Computed values

Task: estimate the DFT (r2SCAN) result for the neutral rubidium vacancy (V_Rb) (6-fold site) in Rb4MnBr6 in No. 167 (44-site supercell).
Answer: total magnetic moment per cell 19 Bohr magnetons and maximum local spin moment 4.590 Bohr magnetons

Q: What does r2SCAN+rVV10 give for a neutral cesium self-interstitial (Cs_i) in Cs2KMoF6 in No. 225 (30-site supercell)?
A: The total magnetic moment per cell is 8 Bohr magnetons and the maximum local spin moment is 1.940 Bohr magnetons.

Q: What does r2SCAN+rVV10 give for Co substituting for Pd (next to 7 In, 6 Pd and 1 Zn) in Pd6ZnIn5 in C2/m (1 in 12) (remark: doubtful)?
A: The total magnetic moment per cell is 1.865 Bohr magnetons.

Task: estimate the DFT (PBEsol) result for a neutral lithium interstitial (Li_i) in RbGeSbBr6 in No. 149 (27-site supercell).
Answer: total magnetic moment per cell 1 Bohr magnetons